Computed values

Task: estimate the r2SCAN+D3(BJ) result for the Bi_{Se} defect in 1T-VSe2 (P-3m1, no. 164) (1 in 18) (remark: doubtful: the cells may differ in a second way, such as a distortion that only some of them made, so their differences needn't come from the stated change).
Answer: substitution energy 1.14 eV

Task: estimate the PBEsol result for TaNb2Si4Ge2 (P1).
Answer: volume 14.8 Å³ per atom

Q: What does PBEsol give for the Au_{Ag} defect (next to 8 Ag, 1 Pd and 3 Pt) in monoclinic PtPd2Ag6 (C2/m, no. 12) (4.17% Au)?
A: The density of states within about 0.4 eV of the Fermi level is 0.341 states/eV per atom.

Task: estimate the r²SCAN result for the neutral V_{Se} defect (site 4 of 7) in triclinic Cs3SnPSe7 (P-1, no. 2) (24-atom cell, from the pure elements) (remark: doubtful: it includes the strain energy of another functional's geometry).
Answer: defect formation energy 0.76 eV

Task: estimate the BEEF-vdW result for the (001) orthorhombic YAlO3 surface (7.7 Å film).
Answer: electron affinity 3.22 eV

Task: estimate the r²SCAN result for the neutral Zn_{Cd} defect (next to 4 S) in rhombohedral Cd2Zn5S6Se (R3m, no. 160) (42-atom cell, from the pure elements).
Answer: defect formation energy -0.50 eV

Q: What does PBEsol give for Rb6Na2Au4Bi3Sb (Cm)?
A: The hole mass (harmonic mean over directions) is 1.197 m_e and the energy of mixing from Rb3NaAu2Sb2 and Rb3NaAu2Bi2 in the Pm structure is 1.636 meV/atom.

Task: estimate the r²SCAN result for orthorhombic ScHfZr2 (Pnma, no. 62).
Answer: lattice constant a 5.632 Å, lattice constant b 5.079 Å and lattice constant c 13.03 Å